DFT results

1. tetragonal Mg4SeSTe2 (No. 82): DFT (PBEsol) hole conductivity effective mass (directional harmonic mean) 0.627 m0, G_VRH 13.78 GPa, modulus of elasticity (Hill average) 37.42 GPa, maximum phonon frequency at Γ (simulation cell) 315.1 1/cm, excess enthalpy over a mechanical mixture of I-42d Mg2SeTe and I-42d Mg2STe 0.943 meV/atom, Voigt-Reuss-Hill Poisson ratio ν_VRH 0.358
2. monoclinic Ba4SiCl4 (No. 12), (110) slab, 13.2 Å thick layer: r2SCAN meta-GGA ionization potential (IP) 2.7 eV
3. tetragonal Ni2Si (No. 129), (100) slab, 8.5 Å thick layer: HSE06 hybrid DFT DOS within ~0.2 eV of EF 0.181 states/eV per atom
4. Cu3SbSe4 (P-43m), neutral Sb vacancy, 32-atom cell, from the pure elements: PET-OMat-S (machine-learned potential) ΔEf 2.0 eV
5. orthorhombic Cu2Rh4B3 (No. 38): BEEF-vdW DOS within ~0.4 eV of EF 0.311 states/eV per atom
6. NbWRuCo5 (Pmm2), neutral W-on-Nb antisite, 32-atom cell, from the pure elements: TM (remark: doubtful: it includes the strain energy of another functional's geometry) ΔEf 0.6 eV
7. SrUO4 (R-3m): DFT-LDA one-third of the trace of the high-frequency dielectric tensor 6.220, directionally averaged long-wavelength refractive index 2.494, optical birefringence (extraordinary minus ordinary) -0.415
8. NiSe (R-3m), sheet, 2 layers: r²SCAN+D3(BJ) mean nearest-neighbour (NN) spacing 2.302 Å, geometric thickness (center to center of the outermost atoms) 9.220 Å, mean layer spacing 6.022 Å
9. Pb2SnSSe2 (P-3m1), (11-20) surface, 4.2 Å film: HISS conduction band minimum below the vacuum level 3.1 eV
10. monoclinic Ga4In2Te5Se (No. 8): r²SCAN+D3(BJ) formation enthalpy -0.5 eV per atom
11. rhombohedral Rh2BaSb (No. 166), Pb substitutional on Sb (Pb_Sb), 1 out of 8: HSE06 hybrid DFT DOS within ~0.4 eV of EF 0.258 states/eV per atom
12. tetragonal GeSe2 (No. 122), Bi substitutional on Ge (Bi_Ge), 1 out of 16: r2SCAN meta-GGA unit cell dimension a 5.991 Å, unit-cell edge length c 9.611 Å, average distance from the dopant site to its 4 nearest neighbors 2.728 Å, ΔV/V (per-atom volumes) 1.925 %
13. davemaoite (CaSiO3) (No. 221), Ir substitutional on Si (Ir_Si), 1 out of 7: r2SCAN meta-GGA total spin magnetic moment of the cell 1 Bohr magnetons, maximum local spin moment 0.483 Bohr magnetons
14. Y2V2O7 (Fd-3m): optB88-vdW DOS within ~0.4 eV of EF 0.476 states/eV per atom, spin polarisation in the vicinity of the Fermi level 98.79 %, maximum local spin moment 1.005 Bohr magnetons
15. rhombohedral IrSr4O6 (No. 167), Te substitutional on Ir (Te_Ir), 1 out of 4: BEEF-vdW (remark: doubtful: it includes the strain energy of another functional's geometry) substitutional energy -1.0 eV
16. L12 Pd3Ti, As substitutional on Pd (As_Pd), 1 out of 24: DFT-LDA (remark: doubtful: it includes the strain energy of another functional's geometry) substitutional energy 1.9 eV